Simulation summary

1. HfZr₂Nb₂N₅ (#160): r²SCAN density of states within about 0.2 eV of the Fermi energy 0.340 states/eV per atom
2. Co3Ni (P-6m2): r²SCAN density of states within about 0.2 eV of the Fermi energy 0.744 states/eV per atom, average vF 3.759 10⁵ m/s, DOS spin polarization near EF -66.51 %, largest atomic spin magnetic moment 1.808 μ_B
3. Rb₂Sn₂H₅Br (#123): r²SCAN (remark: doubtful) density of states within about 0.2 eV of the Fermi energy 0.062 states/eV per atom
4. RuCuAl2 (Cmme), +1.2% uniaxial strain along [100]: GGA-PBEsol density of states within about 0.2 eV of the Fermi energy 0.498 states/eV per atom, E(ε) − E(0) 1.874 meV/atom, uniaxial tensile stress (negative in compression) 3.612 GPa
5. Ga₃PSb₂ (#156), uniaxial [112̄0] strain of +3%, laterally clamped: GGA-PBEsol density of states within about 0.2 eV of the Fermi energy 0.051 states/eV per atom, E(ε) − E(0) 6.864 meV/atom, uniaxial tensile stress (negative in compression) 2.947 GPa
6. dhcp Al: DFT-LDA density of states within about 0.2 eV of the Fermi energy 0.414 states/eV per atom
7. CrB-type SrSi: GGA-PBE density of states within about 0.2 eV of the Fermi energy 0.375 states/eV per atom
8. YAl₃Sb₄ (#25): GGA-PBEsol (remark: doubtful: it relaxed to a cell whose proportions differ from the given one's by over 8%) density of states within about 0.2 eV of the Fermi energy 0.373 states/eV per atom
9. D023 ZrAl₃ (#139): WC density of states within about 0.2 eV of the Fermi energy 0.273 states/eV per atom
10. hcp Pt: GGA-PBEsol density of states within about 0.2 eV of the Fermi energy 1.880 states/eV per atom, average vF 3.778 10⁵ m/s
11. GaSbSeTe₂ (#44): rev-vdW-DF2 density of states within about 0.2 eV of the Fermi energy 0.459 states/eV per atom
12. Ba₂TiMnO₆ (#123): GGA-PBEsol (remark: not the ground state; doubtful) density of states within about 0.2 eV of the Fermi energy 0.233 states/eV per atom, DOS spin polarization near EF 91.81 %
13. W4FeNiB4 (C2/m): GGA-PBE density of states within about 0.2 eV of the Fermi energy 0.384 states/eV per atom
14. Ti4MoC2N3 (R3m): TPSS density of states within about 0.2 eV of the Fermi energy 0.428 states/eV per atom
15. GeSi₄C (#156): r²SCAN density of states within about 0.2 eV of the Fermi energy 0.114 states/eV per atom
16. PtPdSi₂ (#11), +2.25% [010]/[001] shear strain: GGA-PBE density of states within about 0.2 eV of the Fermi energy 0.254 states/eV per atom, E(ε) − E(0) 1.955 meV/atom, σ_shear 1.817 GPa